Q: What does r2SCAN+rVV10 give for H2O adsorbed on a full inhibitor layer of HCOOH (bound by HCOOH → CHO2* + ½ H2; 7.6 per nm²) on clean Ru(0001) (1.57 nm² supercell)?
A: The shortest O–Ru distance between the molecule and the surface (O in the molecule, Ru in the surface) is 2.19 Å, the shortest H–O distance between the molecule and the surface (H in the molecule, O in the surface) is 1.66 Å and the adsorbate net charge from Bader analysis is 0.08 e.